First-principles data

Q: What does PET-MAD-S 1.6 (machine-learned potential) give for Rb5Cl4I (space group P4/mmm)?
A: The second-order elastic constant C44 is 4.49 GPa.

Q: What does GGA-PBEsol give for SnSi2 (space group P-3m1)?
A: The second-order elastic constant C44 is 39.06 GPa.

Q: What does PET-MAD-S 1.6 (machine-learned potential) give for CsKPtCl3Br3 (space group R3m)?
A: The second-order elastic constant C44 is 4.93 GPa.

Task: estimate the MACE-MPA-0 (machine-learned potential) result for PbB2SnO6 (space group R-3).
Answer: second-order elastic constant C44 39.54 GPa, νH 0.314, aggregate compressional wave velocity VP 5.403 km/s, transverse sound velocity vt of the polycrystalline aggregate 2.813 km/s and Debye temperature from elastic wave velocities 403.3 K